calcium ferrite-type SrIn2O4, start: r²SCAN | G0W0@r2SCAN | least direct gap by G0W0 from r2SCAN 3.92 eV | excess of the least direct gap over the band gap by G0W0 from r2SCAN 0.05 eV; vs measured: band gap 3.6 eV (tunnel structure)
C2N2 in Pbca, start: r²SCAN | G0W0@r2SCAN | least direct gap by G0W0 from r2SCAN 8.70 eV | excess of the least direct gap over the band gap by G0W0 from r2SCAN 0.00 eV
scandium indium sulfide (ScIn3S6) in R3, start: r²SCAN | G0W0@r2SCAN | least direct gap by G0W0 from r2SCAN 2.61 eV | excess of the least direct gap over the band gap by G0W0 from r2SCAN 0.14 eV
ScInO3 in R-3, start: r²SCAN | G0W0@r2SCAN | least direct gap by G0W0 from r2SCAN 5.53 eV | excess of the least direct gap over the band gap by G0W0 from r2SCAN 0.21 eV
yttrium scandium nitride (Y2ScN3) in P-3m1, start: r²SCAN | G0W0@r2SCAN | least direct gap by G0W0 from r2SCAN 1.71 eV | excess of the least direct gap over the band gap by G0W0 from r2SCAN 0.62 eV
yttrium bismuth magnesium selenide (YBiMgSe4) in P2/m, start: r²SCAN | G0W0@r2SCAN | least direct gap by G0W0 from r2SCAN 2.52 eV | excess of the least direct gap over the band gap by G0W0 from r2SCAN 0.48 eV
barium cadmium telluride (Ba2CdTe3) in Pnma, start: r²SCAN | G0W0@r2SCAN | least direct gap by G0W0 from r2SCAN 2.69 eV | excess of the least direct gap over the band gap by G0W0 from r2SCAN 0.00 eV
LaZn2PN4 in I-42m, start: r²SCAN | G0W0@r2SCAN | least direct gap by G0W0 from r2SCAN 4.15 eV | excess of the least direct gap over the band gap by G0W0 from r2SCAN 0.63 eV
ZrSi2O6 in C2/c, start: r²SCAN | G0W0@r2SCAN | least direct gap by G0W0 from r2SCAN 8.43 eV | excess of the least direct gap over the band gap by G0W0 from r2SCAN 0.14 eV
calcite-type InBO3, start: r²SCAN | G0W0@r2SCAN | least direct gap by G0W0 from r2SCAN 6.07 eV | excess of the least direct gap over the band gap by G0W0 from r2SCAN 0.50 eV
sodium gallium oxide (NaGaO2) in Pna21, start: r²SCAN | G0W0@r2SCAN | least direct gap by G0W0 from r2SCAN 5.79 eV | excess of the least direct gap over the band gap by G0W0 from r2SCAN 0.00 eV
Mg2InPN4 in Pc, start: r²SCAN | G0W0@r2SCAN | least direct gap by G0W0 from r2SCAN 4.20 eV | excess of the least direct gap over the band gap by G0W0 from r2SCAN 0.21 eV